Computed values

AlAuAg in Cmmm, no. 65 was studied in EAM (force field) (remark: doubtful: it relaxed to a cell whose proportions differ from the given one's by over 8%), where its atomic volume equals 17.3 Å³ per atom. Within DFT-HSE06, Al4As3Sb in R3m (-2% uniaxial strain along [0001]) is found to have an atomic volume of 24.1 Å³ per atom. Within DFT-r2SCAN, SnAlPt2Ca in P4/nmm, no. 129 is found to have a formation enthalpy of -0.93 eV/atom. potassium peroxide in P63/mmc, no. 194 was studied in DFT-PBEsol, where its electron effective mass equals 1.00 m₀. Within PBEsol+SOC, ZnMn6Ge in P-6m2, no. 187 is found to have a net magnetic moment μ of 2.39 μB/atom. Within DFT-HSE06, chalcopyrite CuBSe2 in I-42d, no. 122 (-0.5% isotropic strain within the (100) plane) is found to have an atomic volume of 16.9 Å³ per atom. Within rev-vdW-DF2, tin disulfide in P21/c, no. 14 (biaxially strained by -3% in the (100) plane, cell otherwise fixed) is found to have an elastic strain energy of 6.757 meV per atom and an average in-plane normal stress (+ tensile, − compressive) of -1.215 GPa. Ti2Ca2O5 in P4/mmm, no. 123 (in the Sr2Ti2O5 lattice) was studied in DFT-r2SCAN, where its C33 equals 130.8 GPa, its C44 equals 45.44 GPa, its Voigt-Reuss-Hill Poisson ratio ν_VRH equals 0.275, its isotropic aggregate VP equals 7.261 km/s, its shear sound speed (polycrystalline) equals 4.045 km/s and its θD from elastic constants equals 569.9 K. FeMnF6 in R-3, no. 148 (in the MnNiF6 lattice) was studied in BLYP, where its DOS within ~0.2 eV of EF equals 0.668 states/eV per atom, its spin polarization near EF equals -99.95 % and its maximum spin magnetic moment on a single atom equals 3.788 Bohr magnetons. NiScO3 in Pnma, no. 62 (spin-paired calculation) was studied in DFT-HSE06, where its calculated band gap equals 0.00 eV. Ni3CuBa2P8 in P-4m2, no. 115 (uniaxial strain ε = -2.4% along [110]) was studied in GAM, where its atomic volume equals 17.6 Å³ per atom. Within DFT-PBEsol, ReNi5Al in P4/mmm is found to have a C33 of 202.8 GPa, a C44 of 73.43 GPa, a highest Γ-point phonon frequency of the simulation cell of 381.0 1/cm, a Voigt-Reuss-Hill Poisson ratio ν_VRH of 0.341, an isotropic aggregate VP of 5.209 km/s and a shear sound speed (polycrystalline) of 2.559 km/s. Within DFT-r2SCAN, NiZrMg in P-62m, no. 189 is found to have a lowest zone-center optical phonon frequency (negative if imaginary) of 93.16 1/cm. Within MACE-MPA-0 (machine-learned potential), Ba3P2O2S6 in P-3m1 is found to have an atomic volume of 25.5 Å³ per atom. Within DFT-PBEsol, Mo15W in Pm-3m, no. 221 (remark: without LO-TO splitting) is found to have a top zone-centre optical mode of 268 1/cm. InSc5N6 in P4/mmm, no. 123 was studied in DFT-r2SCAN, where its atomic volume equals 11.7 Å³ per atom.